Simulation summary

crystal  symmetry  system  method  remark  result
Co1 Ni8  I4/mmm  -  hybrid DFT (HSE06)  -  calculated band gap 0.00 eV
N3 V1 Zr2  Immm  -  revTPSS  doubtful: it includes the strain energy of another functional's geometry  energy of formation -1.53 eV/atom
Ag1 Y6 Zn1  I4/mmm  -  DFT-PBEsol  -  energy of formation -0.15 eV/atom
Ba3Sr3SSe3Te2  Cm  -  DFT-PBEsol  -  longitudinal speed of sound in a polycrystal 3.817 km/s; transverse speed of sound in a polycrystal 2.194 km/s; elastic Debye temperature 224.2 K
Pb5CdSe3Te3  P3m1  -  DFT (r2SCAN)  -  hole mass (harmonic mean over directions) 0.212 m_e
Al1 Au1 S2  R$\bar{3}$m  -1% biaxial strain in the (0001) plane  DFT (r2SCAN)  -  volume 19.0 Å³/atom
Cs2 Ir1 Na1 O6  Fm$\bar{3}$m  -  DFT (r2SCAN)  -  mean lattice thermal conductivity at 300 K 2.156 W/(m K); mean lattice thermal conductivity at 300 K with a single isotope of each element 2.160 W/(m K)
Ca1 O1  -  +2% biaxial strain in the (110) plane, other dimensions held  DFT (r2SCAN)  -  lowest optical phonon at the zone centre (negative if imaginary) 245.2 cm⁻¹
Mg3ZnSe4  P-43m  -  HSE06+BSE  -  refractive index at 589 nm with excitons 2.519
Bi2 Pd1  I4/mmm  -  DFT (LDA)  -  density of states within about 0.2 eV of the Fermi level 0.418 states/eV per atom; mean Fermi velocity 8.638 10⁵ m/s
Ni5AsTe2  I4/mmm  -  vdW-DF-cx  -  calculated band gap 0.00 eV
Ag1 Au1 Na6 O2  P$\bar{6}$m2  -  hybrid DFT (HSE06)  -  volume 24.0 Å³/atom